Calculated properties

Formula; Symmetry; Method; Remark; Result
CaGeSe2; Pm; r2SCAN+SOC; The undoped crystal's own electrons and holes change the coefficient by 10 μV/K or more up to 10¹⁸ per cm³ at 900 K, and the second set's often at heavier doping and lower temperature too. Those values hang on the gap, and on giving electrons and holes the same relaxation time. r2SCAN usually makes a gap too narrow. HSE06 gives these bands a gap of 1.05 eV; "intrinsic carrier density at 600 K 4.9e+15 per cm³; intrinsic carrier density at 900 K 1.8e+17 per cm³"
TcTa; Pm-3m; HSE06+SOC; -; "intrinsic carrier density at room temperature 3.1e+21 per cm³; intrinsic carrier density at 600 K 3.1e+21 per cm³; intrinsic carrier density at 900 K 3.1e+21 per cm³"
Sn3GeTe4; R3m; HSE06+SOC; -; "intrinsic carrier density at room temperature 6e+16 per cm³; intrinsic carrier density at 600 K 1.2e+18 per cm³; intrinsic carrier density at 900 K 6.6e+18 per cm³"
TaS5; P21/m; HSE06+SOC; -; "intrinsic carrier density at room temperature 4.2e+21 per cm³; intrinsic carrier density at 600 K 4.2e+21 per cm³; intrinsic carrier density at 900 K 4.2e+21 per cm³"
Pd2BaP4; I4/mmm; r2SCAN+SOC; The undoped crystal's own electrons and holes change the coefficient by 10 μV/K or more up to 10²¹ per cm³ at 300 K, up to 10²¹ at 600 K and up to 10²¹ at 900 K, and the second set's often at heavier doping and lower temperature too. Those values hang on the overlap, and on giving electrons and holes the same relaxation time. r2SCAN can close a real gap. HSE06 gives these bands no gap; "intrinsic carrier density at room temperature 9.7e+20 per cm³; intrinsic carrier density at 600 K 1e+21 per cm³; intrinsic carrier density at 900 K 1.2e+21 per cm³"
BeGeAsP; I212121; HSE06+SOC; -; "intrinsic carrier density at 600 K 8.4e+13 per cm³; intrinsic carrier density at 900 K 1.4e+16 per cm³"
BeLiSb; P63mc; r2SCAN+SOC; The undoped crystal's own electrons and holes change the coefficient by 10 μV/K or more up to 10¹⁸ per cm³ at 900 K, and the second set's often at heavier doping and lower temperature too. Those values hang on the gap, and on giving electrons and holes the same relaxation time. r2SCAN usually makes a gap too narrow. HSE06 gives these bands a gap of 1.12 eV; "intrinsic carrier density at 600 K 5.3e+15 per cm³; intrinsic carrier density at 900 K 2.3e+17 per cm³"
SnZnAg2Te3S; Cm; HSE06+SOC; -; "intrinsic carrier density at room temperature 1.2e+15 per cm³; intrinsic carrier density at 600 K 2.5e+17 per cm³; intrinsic carrier density at 900 K 2.5e+18 per cm³"
HoB2C2; P4/mbm; HSE06; -; "intrinsic carrier density at room temperature 3.5e+21 per cm³; intrinsic carrier density at 600 K 3.6e+21 per cm³; intrinsic carrier density at 900 K 3.6e+21 per cm³"
CdBaSbF; P4/nmm; HSE06+SOC; -; "intrinsic carrier density at 600 K 5.3e+16 per cm³; intrinsic carrier density at 900 K 8.1e+17 per cm³"
Sb2AsS2; C2/m; HSE06+SOC; -; "intrinsic carrier density at room temperature 7e+13 per cm³; intrinsic carrier density at 600 K 6.4e+16 per cm³; intrinsic carrier density at 900 K 8.9e+17 per cm³"
MgSiAsP; I212121; r2SCAN+SOC; -; intrinsic carrier density at 900 K 3.9e+15 per cm³
ZnAg2SiO4; I-4; r2SCAN+SOC; The undoped crystal's own electrons and holes change the coefficient by 10 μV/K or more up to 10¹⁸ per cm³ at 600 K and up to 10¹⁹ at 900 K, and the second set's often at heavier doping and lower temperature too. Those values, of which some even have their sign reversed, hang on the gap, and on giving electrons and holes the same relaxation time. r2SCAN usually makes a gap too narrow. HSE06 gives these bands a gap of 2.06 eV; "intrinsic carrier density at 600 K 4.5e+16 per cm³; intrinsic carrier density at 900 K 1.3e+18 per cm³"
Zn2Ge2AsP3; C2; HSE06+SOC; -; intrinsic carrier density at 900 K 1.6e+15 per cm³
SnAg2SrSe4; I222; r2SCAN+SOC; The undoped crystal's own electrons and holes change the coefficient by 10 μV/K or more up to 10¹⁸ per cm³ at 300 K, up to 10¹⁹ at 600 K and up to 10¹⁹ at 900 K, and the second set's often at heavier doping and lower temperature too. Those values hang on the gap, and on giving electrons and holes the same relaxation time. r2SCAN usually makes a gap too narrow. HSE06 gives these bands a gap of 0.62 eV; "intrinsic carrier density at room temperature 1e+17 per cm³; intrinsic carrier density at 600 K 2e+18 per cm³; intrinsic carrier density at 900 K 8.2e+18 per cm³"
SnAuSm; P63mc; r2SCAN+SOC; The undoped crystal's own electrons and holes change the coefficient by 10 μV/K or more up to 10²⁰ per cm³ at 300 K, up to 10²⁰ at 600 K and up to 10²⁰ at 900 K, and the second set's often at heavier doping and lower temperature too. Those values, of which some even have their sign reversed, hang on the overlap, and on giving electrons and holes the same relaxation time. r2SCAN can close a real gap. In the DFT code and without spin-orbit coupling, HSE06 gives these bands no gap; "intrinsic carrier density at room temperature 2e+20 per cm³; intrinsic carrier density at 600 K 2.4e+20 per cm³; intrinsic carrier density at 900 K 3e+20 per cm³"